Task: estimate the LDA result for Se_Sb (next to 1 Ga and 3 In) in AlGa4In2Sb7 in Imm2 (sublattice concentration 1/14) (remark: doubtful: it includes the strain energy of another functional's geometry).
Answer: substitution energy -0.25 eV

Task: estimate the TPSSh result for a neutral Hg-on-Cd antisite (site 7 of 7) in Cd7HgS8 in P3m1 (48-atom cell).
Answer: calculated largest gap near EF 1.451 eV and calculated HOMO-LUMO gap 1.451 eV